Crystal  Case  Functional  Remark  Initial-state O 1s binding-energy shift (relative to its element's mean in the defect-free film) [eV]  Initial-state O 1s binding-energy shift (relative to the same atom without the defect) [eV]
amorphous In-Ga-Zn oxide (In:Ga:Zn = 1:3:6)  O atom (bonded to 1 Ga and 3 Zn; 2.58 Å from the defect) at interstitial H (charge -1; as H on metal; nearest metals Zn at 1.7 Å, Zn at 1.9 Å, Zn at 2.0 Å, Zn at 3.1 Å and Zn at 3.4 Å)  DFT (r2SCAN)  not checked against measurements; a learned potential made the glass; usually not the lowest form at this charge; includes a lasting rearrangement of the glass; without the cell's charged background, about 0.2 eV higher per unit of positive charge; with the core hole its sign may differ  -0.18  0.25
a-InGaZnO (In:Ga:Zn = 1:1:2)  O atom (bonded to 3 In and 1 Zn; 3.97 Å from the defect) at interstitial H (charge -1; as H on metal; nearest metals Ga at 1.7 Å, In at 1.9 Å, Zn at 2.8 Å, Zn at 2.9 Å and Zn at 3.2 Å)  DFT (r2SCAN)  not checked against measurements; a learned potential made the glass; usually not the lowest form at this charge; without the cell's charged background, about 0.2 eV higher per unit of positive charge; with the core hole its sign may differ  -0.17  -0.22